Calculated properties

With the study of doping limits (r2SCAN, against HSE06's band edges), we obtain for Zn4PoTe2Se (space group #82) a p-type doping limit above the valence-band top of -0.32 eV and a n-type doping limit below the conduction-band bottom of -0.06 eV.
Calculations on the (100) LiBa4BiTe3 surface (space group #62) with r2SCAN+rVV10 yield a surface energy of 0.52 J/m2.
Calculations on RaCd30S31 (space group #148) with PBEsol yield an energy of formation of -0.59 eV/atom.
Calculations on Zr3SnO8 (space group #215) with HSE06 yield a calculated band gap of 5.78 eV.
Calculations on Cu5Au3Te (space group #129) with r2SCAN yield a volume of 15.4 Å³/atom.
Calculations on AgCdZnAlS4 (space group #82) with r2SCAN+rVV10 yield a bulk modulus of 73 GPa.
With r2SCAN, we obtain for Ta5W17GeSb (space group I4/mmm) a net moment of 0.00 μB/atom.
With r2SCAN+rVV10, we obtain for La2SiO4Te (space group #57) a volume of 16.7 Å³/atom.
With r2SCAN, we obtain for Zn8Sc6Ti6N9 (space group #147) a net moment of 0.07 μB/atom.
With PBEsol, we obtain for the (02-27) surface of KGe2(AsO4)3 (space group R-3) a surface energy of 0.65 J/m2.
Calculations on LaTh3Ru4 (space group #11) (non-spin-polarized) with r2SCAN yield a density of 11.44 g/cm³, a cohesive energy of 6.30 eV/atom and a states at Fermi level of 0.625 per eV per atom.
With r2SCAN, we obtain for RbHf2W3N6 (space group #187) a volume of 11.6 Å³/atom.
With r2SCAN, we obtain for CsTi2As2O (space group #59) a calculated band gap of 0.00 eV.
With r2SCAN, we obtain for ordered Ga0.25Al0.75 (space group #194) a calculated band gap of 0.00 eV.
With r2SCAN, we obtain for Sc6HfSe8 (space group #225) an energy of formation of -1.80 eV/atom.
With r2SCAN, we obtain for the (100) Ti6Ru6OsAl surface (space group #12) a surface energy of 3.08 J/m2.
Calculations on Er3Sb5O12 (space group #217) with r2SCAN yield a shear modulus of 49 GPa and a Young's modulus of 121 GPa.
Calculations on CoAs2 (space group #225) with r2SCAN yield a largest atomic moment of 0.41 μB, a magnetisation of 0.08 T, a size of the spin polarisation at Fermi level of 5 % and a lead of parallel spins over the best other order of 6.5 meV per magnetic atom.
With r2SCAN+rVV10, we obtain for Li3YGa2O6 (space group #162) a density of 4.41 g/cm³ and a cohesive energy of 5.00 eV/atom.
Calculations on KLa7Pt2Rh2Te6 (space group #164) with r2SCAN+D4 yield an energy of formation of -1.49 eV/atom.
Calculations on W9Al (space group #83) with r2SCAN yield an energy of formation of 0.04 eV/atom.
With HSE06+D3, we obtain for AgCdSCl (space group P-4m2) a calculated least direct gap of 1.39 eV, a calculated band gap with spin-orbit coupling of 1.37 eV, a density of 5.07 g/cm³ and an energy above competing phases of 121 meV/atom.
With r2SCAN, we obtain for GeSiB5 (space group #8) a density of 3.41 g/cm³, an energy above competing phases of 34 meV/atom and a cohesive energy of 5.62 eV/atom.
Calculations on the (10-10) surface of D019 Co3Pt (space group P63/mmc) with r2SCAN yield a surface energy of 2.09 J/m2.
Calculations on Cu2WTe4 (space group P-42m) with r2SCAN+rVV10 yield a net moment of 0.00 μB/atom.
Calculations on PtTe (space group #164) with r2SCAN+D4 yield a net moment of 0.00 μB/atom.
Calculations on Ba2PtGe3 (space group #189) (non-spin-polarized) with r2SCAN+rVV10 yield a volume of 26.6 Å³/atom.
Calculations on Ca4GeSiO8 (space group #11) with r2SCAN+rVV10 yield a density of 3.31 g/cm³, an energy above competing phases of 3 meV/atom and a cohesive energy of 6.00 eV/atom.
Calculations on Li2CdSiS4 (space group #31) with r2SCAN+rVV10 yield a net moment of 0.00 μB/atom.
Calculations on KCuO2 (space group #63) with r2SCAN+U yield a shear modulus of 19 GPa and a Young's modulus of 49 GPa.
Calculations on As3S4Cl (space group #31) with r2SCAN yield a volume of 28.4 Å³/atom.
Calculations on Ag2CdGeO4 (space group #121) with r2SCAN yield an energy of formation of -1.02 eV/atom.